Calculated properties

a free-standing (001) film of 6 cation layers cut from polar orthorhombic (Pca21) Hf0.5Zr0.5O2 (polar axis c, Hf and Zr in alternate planes, with 2 H2O taken up on each face per 26 Å² cell, faces named by its polarization as cut) was studied in r²SCAN+rVV10 (remark: not checked against measurements; the film left that phase as it relaxed, and what it became depends on the search), where its change from the bulk in the spacing between cation layers 1 and 2 (counted from the polarization's positive face) equals 9.4 %, its change from the bulk in the spacing between cation layers 2 and 3 (counted from the polarization's positive face) equals -7.2 %, its change from the bulk in the spacing between cation layers 3 and 4 (counted from the polarization's positive face) equals 11.1 %, its change from the bulk in the spacing between cation layers 4 and 5 (counted from the polarization's positive face) equals -7.5 % and its change from the bulk in the spacing between cation layers 5 and 6 (counted from the polarization's positive face) equals 9.9 %.